{"formula": "Au3Ag7", "sg": "C2/m", "case": "(110) surface, 7.8 Å film", "xc": "PBEsol", "surface energy [J/m2]": 1.21}
{"formula": "Cs2SrZn2Se4", "sg": "C2/m", "case": "(010) surface, 6.3 Å film", "xc": "WC", "remark": "doubtful: it includes the strain energy of another functional's geometry", "surface energy [J/m2]": 0.53}
{"formula": "CrSbS3", "sg": "Pnma", "case": "(001) surface, 12.5 Å film", "xc": "HSE06", "surface energy [J/m2]": 0.10}
{"formula": "orthorhombic hafnium cobalt silicide (HfCoSi)", "sg": "Pnma", "case": "(010) slab, film 9.5 angstroms in thickness", "xc": "vdW-DF2", "surface energy [J/m2]": 2.02}
{"formula": "orthorhombic AgAlS₂ (silver aluminium sulfide)", "sg": "Pna2₁", "case": "(100) slab, film 13.2 angstroms in thickness", "xc": "optB88-vdW", "remark": "doubtful: it includes the strain energy of another functional's geometry", "surface energy [J/m2]": 0.65}
{"formula": "tetragonal germanium phosphide(110)", "case": "film 7.5 angstroms in thickness", "xc": "BEEF-vdW", "remark": "doubtful: it includes the strain energy of another functional's geometry", "surface energy [J/m2]": 0.55}
{"formula": "tetragonal Ru₂NiAl₂ intermetallic", "sg": "I4mm", "case": "(110) slab, film 4.2 angstroms in thickness", "xc": "HSE12", "remark": "doubtful: it includes the strain energy of another functional's geometry", "surface energy [J/m2]": 2.15}
{"formula": "trigonal Sn₃Ge₄C(112̄0)", "sg": "P3m1", "case": "film 4.0 angstroms in thickness", "xc": "WC", "remark": "doubtful: it includes the strain energy of another functional's geometry", "surface energy [J/m2]": 0.65}
{"formula": "monoclinic hafnium titanium molybdenum nitride (HfTi₄MoN₆)", "sg": "C2/m", "case": "(110) slab, film 8.6 angstroms in thickness", "xc": "PET-OMat-S (machine-learned potential)", "surface energy [J/m2]": 1.83}
{"formula": "Ti3MoRh2", "sg": "P4/mmm", "case": "(110) surface, 4.4 Å film", "xc": "PBEsol", "surface energy [J/m2]": 2.31}
{"formula": "orthorhombic gadolinium rhodium silicide (GdRhSi)", "sg": "Pnma", "case": "(110) slab, film 3.7 angstroms in thickness", "xc": "HISS", "remark": "doubtful: it includes the strain energy of another functional's geometry", "surface energy [J/m2]": 1.70}
{"formula": "tetragonal BeGeSb₂(110)", "sg": "I4̄2d", "case": "film 6.2 angstroms in thickness", "xc": "PET-OMat-S (machine-learned potential)", "surface energy [J/m2]": 0.66}
{"formula": "Pb2Sn2SeTe3", "sg": "C2/m", "case": "(100) surface, 14.5 Å film", "xc": "WC", "remark": "doubtful: it includes the strain energy of another functional's geometry", "surface energy [J/m2]": 0.45}
{"formula": "trigonal lanthanum yttrium copper silicide (LaYCu₂Si₂)", "sg": "P3̄m1", "case": "(112̄0) slab, film 6.2 angstroms in thickness", "xc": "r2SCAN+D3(BJ)-ATM", "remark": "doubtful: the cells may differ in a second way, such as a distortion that only some of them made, so their differences needn't come from the stated change", "surface energy [J/m2]": 1.78}
{"formula": "ZrAgZn2", "sg": "Fm-3m", "case": "(110) surface, 6.8 Å film", "xc": "PBEsol", "surface energy [J/m2]": 1.55}
{"formula": "Na2PdH6", "sg": "Fm-3m", "case": "(111) surface, 16.7 Å film", "xc": "r2SCAN-L", "remark": "doubtful: it includes the strain energy of another functional's geometry", "surface energy [J/m2]": 0.21}
{"formula": "hexagonal TiRh₃ intermetallic", "sg": "P6₃/mmc", "case": "(101̄0) slab, film 9.4 angstroms in thickness", "xc": "SevenNet-0 (machine-learned potential)", "surface energy [J/m2]": 1.93}
{"formula": "monoclinic Sr₂Pd₂Bi₃ intermetallic", "sg": "C2/m", "case": "(100) slab, film 5.3 angstroms in thickness", "xc": "r2SCAN", "surface energy [J/m2]": 0.44}
{"formula": "tetragonal Sc₂HfCu intermetallic", "sg": "P4/mmm", "case": "(110) slab, film 4.4 angstroms in thickness", "xc": "PET-OMAD-S (machine-learned potential)", "surface energy [J/m2]": 1.18}
{"formula": "orthorhombic lanthanum tin selenide (La₂SnSe₅)", "sg": "Pbam", "case": "(100) slab, film 12.1 angstroms in thickness", "xc": "LDA", "remark": "doubtful: it includes the strain energy of another functional's geometry", "surface energy [J/m2]": 0.54}
{"formula": "tetragonal YNi₂Zn₄ intermetallic", "sg": "P4₂/mnm", "case": "(001) slab, film 6.0 angstroms in thickness", "xc": "PBEsol", "surface energy [J/m2]": 1.56}
{"formula": "orthorhombic lanthanum copper germanide (LaCuGe₂)", "sg": "Cmcm", "case": "(001) slab, film 8.4 angstroms in thickness", "xc": "HSE06", "remark": "doubtful: it includes the strain energy of another functional's geometry", "surface energy [J/m2]": 0.97}
{"formula": "tetragonal zirconium telluride (Zr₅Te₄)", "sg": "I4/m", "case": "(101) slab, film 14.3 angstroms in thickness", "xc": "r2SCAN+SOC", "remark": "doubtful: it includes the strain energy of another functional's geometry", "surface energy [J/m2]": 1.21}
{"formula": "honeycomb lithium iridate(010)", "case": "film 8.4 angstroms in thickness", "xc": "r2SCAN+rVV10", "surface energy [J/m2]": 2.85}